Simulation summary

Within DFT (r2SCAN), CeNi2B2C (I4/mmm, no. 139) is found to have a total magnetic moment per atom of 0.09 μ_B/atom.
Within r²SCAN+rVV10, K3PbSb3 (Cm, no. 8) is found to have an enthalpy of formation of -0.48 eV/atom.